DFT results

## rhombohedral HgZn₃Se₂Te₂ (space group No. 160), substitutional Cd on the Zn site (Cd_Zn) (site 2 of 3), 1 of 12 replaced
r2SCAN+rVV10 results
calculated electronic gap between occupied and empty levels: 0.029 eV

## HfTiInN (space group P-3m1), neutral N vacancy (next to 6 Ti), 32-atom cell, from the pure elements
r2SCAN+SOC results
remark: doubtful: it includes the strain energy of another functional's geometry
energy of formation: 4.84 eV

## monoclinic HfZr₃V₄C₆N₂ (space group No. 6)
hybrid DFT (HSE06) results
ΔH_f: -0.93 eV/atom

## triclinic Cd₃HgSeTe₃ (space group No. 1), substitutional Sb on the Te site (Sb_Te) (site 1 of 3), 1 of 12 replaced
DFT (r2SCAN) results
a: 4.554 Å
cell length b: 7.899 Å
unit cell dimension c: 7.933 Å
average nearest-neighbor distance at the 4-coordinate dopant site: 2.753 Å
ΔV/V (per-atom volumes): -0.261 %